Simulation summary

Formula  Space group  Functional  Result
CsK2LiGe2Si2  Pnma  r2SCAN  calculated density 2.81 g/cm³; energy above the lowest-energy combination of other phases 9 meV/atom; crystal binding energy relative to isolated atoms 2.88 eV/atom
copper tantalum telluride CuTaTe3  P2/m  r2SCAN  formation energy per atom -0.3 eV/atom